Li2CaAg (Pnna), (101) surface / r2SCAN meta-GGA / r2SCAN molecular adsorption energy of NH3: -0.83 eV